crystal & system & functional & remark & result \\
\hline
β-Si3N4(0001) with 6.0 NH2 and 6.0 NH per nm² & reaction N-H* + Fe(iPr-amd)2 → N-Fe(iPr-amd)* + HiPr-amd (first ligand exchange; iPr-amd = N,N'-diisopropylacetamidinato), 1.50 nm² cell & HSE06-D3(BJ)//r²SCAN+rVV10 & not checked against measurements & adsorption energy before reaction (negative if bound) -1.03 eV; reaction energy (from the separated reactants to the separated products) 0.16 eV; reaction energy (from the separated reactants to the separated products, at the best site found) -0.24 eV; reaction energy (from the separated reactants to the adsorbed products, before desorption) -0.66 eV; desorption energy of the gaseous product 0.82 eV \\
(111)-oriented germanium in which every top surface atom carries one H atom & etch step (*Ge)SiF3 + H2O(g) → *GeH + SiF3(OH)(g) (H2O breaking the last Si-Ge back bond), simulation cell of 1.25 nm² & HSE06-D3(BJ)//r²SCAN+rVV10 & not checked against measurements & adsorption energy before reaction (negative if bound) -0.17 eV; reaction energy (from the separated reactants to the separated products) -0.56 eV; reaction energy (from the separated reactants to the adsorbed products, before desorption) -0.85 eV; desorption energy of the gaseous product 0.28 eV \\
(110)-oriented silicon in which every top surface atom carries one H atom & etch step (*Si)SiF3 + HCl(g) → *SiH + SiClF3(g) (HCl breaking the last Si-Si back bond; once the site has reacted with 2 HF), simulation cell of 1.25 nm² & RPBE//r²SCAN+rVV10 & not checked against measurements & adsorption energy before reaction (negative if bound) 0.02 eV \\
bare GaAs film surface, (110) orientation & reaction ZnEt2 → ZnEt* + Et* (dissociative adsorption), A = 1.35 nm² per surface cell & ωB97M-V//r²SCAN+rVV10 & not checked against measurements & adsorption energy before reaction (negative if bound) -0.97 eV; reaction energy (from the separated reactants to the product) -1.63 eV \\
OH-terminated α-quartz SiO$_2$(0001) (geminal silanols, 9.7 OH/nm²) & etch step (*O)2SiF2 + ClF3(g) → (*O)SiF3 + *OClF2 (ClF3 breaking the Si-O back bond), simulation cell of 1.44 nm² & HSE06-D3(BJ)//r²SCAN+rVV10 with a CCSD(T) cluster correction & not checked against measurements & adsorption energy before reaction (negative if bound) -0.49 eV; reaction energy (from the separated reactants to the product) 0.59 eV \\
bare anatase TiO$_2$(101) & reaction Si2Cl6 → SiCl3* + SiCl3* (dissociative adsorption; SiCl3 = trichlorosilyl), in-plane supercell area of 1.16 nm² & r²SCAN+rVV10 & not checked against measurements & adsorption energy before reaction (negative if bound) -0.86 eV; reaction energy (from the separated reactants to the product) -0.97 eV; reaction energy (from the separated reactants to the product, at the best site found) -1.05 eV \\
surface-fluorinated bixbyite Y$_2$O$_3$(111) (F coverage: 3.1 atoms/nm²) & ligand transfer F* + SiHCl(CH3)2 → Cl* + SiHF(CH3)2, which hands Cl to a top Y atom (originally bonded to 3 O and 3 F), surface area of 1.94 nm² per cell & r²SCAN+rVV10 & not checked against measurements; the reagent may bind far more strongly at the surface's O & adsorption energy before reaction (negative if bound) -0.66 eV \\
unpassivated InP(110) surface & etch step XeF2(g) → 2 F (each on 1 In) + Xe (near the surface, with no covalent bond to it) (XeF2 breaking its Xe-F bond), surface area of 1.47 nm² per cell & rev-vdW-DF2//r²SCAN+rVV10 & not checked against measurements & adsorption energy before reaction (negative if bound) -0.59 eV; reaction energy (from the separated reactants to the product) -3.28 eV \\
hydroxylated wurtzite ZnO(0001) with 5.6 bridging OH/nm² & reaction O-H* + InMe2(dmp) → O-InMe(dmp)* + CH4 (first ligand exchange; dmp = 3-dimethylaminopropyl), A = 1.08 nm² per surface cell & HSE06-D3(BJ)//r²SCAN+rVV10 & not checked against measurements; the polar slab has an unscreened field & adsorption energy before reaction (negative if bound) -1.19 eV; reaction energy (from the separated reactants to the separated products) -1.74 eV; reaction energy (from the separated reactants to the separated products, at the best site found) -2.00 eV; reaction energy (from the separated reactants to the adsorbed products, before desorption) -1.97 eV; desorption energy of the gaseous product 0.23 eV \\
monoclinic HfO$_2$($\bar{1}$11) with hydroxyl coverages of 2.3 OH/nm² (terminal) and 2.3 OH/nm² (bridging) & reaction O-Co(C5H5)* + H2O → O-Co(OH)* + CpH (co-reactant's ligand exchange; following O-H* + CoCp2 → O-Co(C5H5)* + CpH; the grafted Co is bonded to two O of the surface), A = 1.31 nm² per surface cell & HSE06-D3(BJ)//r²SCAN+rVV10 & not checked against measurements & adsorption energy before reaction (negative if bound) -1.29 eV; reaction energy (from the separated reactants to the separated products) 0.23 eV; reaction energy (from the separated reactants to the adsorbed products, before desorption) -0.51 eV; desorption energy of the gaseous product 0.74 eV \\
fluorinated α-Al$_2$O$_3$(0001) with 15.3 F/nm² & ligand transfer F* + Ga(NMe2)3 → NMe2* + GaF(NMe2)2, which hands NMe2 to a top Al atom (originally bonded to 3 O and 3 F), surface area of 1.37 nm² per cell & HSE06-D3(BJ)//r²SCAN+rVV10 & not checked against measurements & adsorption energy before reaction (negative if bound) -0.79 eV; reaction energy (from the separated reactants to the separated products, in the surface's lowest form found) 1.14 eV \\
amorphous InGaZnO$_4$ with a surface OH density of 6.9 nm⁻² & reaction O-H* + ZnMe2 → O-ZnMe* + CH4 (first ligand exchange), in-plane supercell area of 1.16 nm² & rev-vdW-DF2//r²SCAN+rVV10 & not checked against measurements; one patch of a glass that a learned potential made & adsorption energy before reaction (negative if bound) -0.73 eV; reaction energy (from the separated reactants to the separated products) -1.16 eV; reaction energy (from the separated reactants to the separated products, at the best site found) -1.34 eV; reaction energy (from the separated reactants to the adsorbed products, before desorption) -1.35 eV; desorption energy of the gaseous product 0.19 eV \\